Calculated properties

[r²SCAN] NiPd3Zn12 (P4/mmm): unscreened free-electron (Drude) plasma energy = 8.29 eV, smallest eigenvalue of the unscreened plasma frequency tensor = 8.01 eV, position of the lowest plasmon resonance = 13.69 eV, −ε_1/ε_2 at 633 nm = 0.61, solar absorptance of an opaque sample = 24 %, VLT (10 nm film) = 34 %
[r²SCAN] Pd6AuH3 (P1): unscreened free-electron (Drude) plasma energy = 4.98 eV, smallest eigenvalue of the unscreened plasma frequency tensor = 4.80 eV, −ε_1/ε_2 at 633 nm = 0.47, solar absorptance of an opaque sample = 34 %, VLT (10 nm film) = 27 %, spectral width of the hyperbolic regime = 0.00 eV
[r²SCAN] YRuSi2 (Pnma): unscreened free-electron (Drude) plasma energy = 2.72 eV, smallest eigenvalue of the unscreened plasma frequency tensor = 1.94 eV, position of the lowest plasmon resonance = 18.24 eV, −ε_1/ε_2 at 633 nm = 0.01, solar absorptance of an opaque sample = 46 %, VLT (10 nm film) = 31 %
[r²SCAN] Zn (C2/m): unscreened free-electron (Drude) plasma energy = 8.74 eV, smallest eigenvalue of the unscreened plasma frequency tensor = 8.12 eV, position of the lowest plasmon resonance = 12.32 eV, −ε_1/ε_2 at 633 nm = 0.23, solar absorptance of an opaque sample = 23 %, VLT (10 nm film) = 6 %; vs expt.: Zn (P63/mmc): plasma energy = 10 eV
[r²SCAN] CaYGa4 (I-4m2): unscreened free-electron (Drude) plasma energy = 4.41 eV, smallest eigenvalue of the unscreened plasma frequency tensor = 3.91 eV, position of the lowest plasmon resonance = 13.68 eV, solar absorptance of an opaque sample = 49 %, VLT (10 nm film) = 32 %, spectral width of the hyperbolic regime = 0.00 eV
[r²SCAN] Zr6In2Al (P-62m): unscreened free-electron (Drude) plasma energy = 3.57 eV, smallest eigenvalue of the unscreened plasma frequency tensor = 1.68 eV, position of the lowest plasmon resonance = 15.10 eV, −ε_1/ε_2 at 633 nm = 0.19, solar absorptance of an opaque sample = 45 %, VLT (10 nm film) = 35 %
[r²SCAN] La5B2O2N4 (C2/m): unscreened free-electron (Drude) plasma energy = 2.75 eV, smallest eigenvalue of the unscreened plasma frequency tensor = 1.85 eV, position of the lowest plasmon resonance = 1.98 eV, extent of the optically clear region above the plasmon energy = 0.00 eV, solar absorptance of an opaque sample = 61 %, VLT (10 nm film) = 78 %
[r²SCAN] Sc4Pt5Cu (P4/mmm): unscreened free-electron (Drude) plasma energy = 5.55 eV, smallest eigenvalue of the unscreened plasma frequency tensor = 3.19 eV, position of the lowest plasmon resonance = 11.78 eV, −ε_1/ε_2 at 633 nm = 0.20, solar absorptance of an opaque sample = 41 %, VLT (10 nm film) = 37 %